According to LDA, Na3AgO (Pm-3m, #221) (-1.6% biaxial strain in the (001) plane) has a softest optical mode frequency at q = 0 (negative if unstable) of 91.12 cm⁻¹. At the PBE+D3(BJ) level, AlB5N5P (Cm, #8) shows a formation energy per atom of -0.88 eV/atom.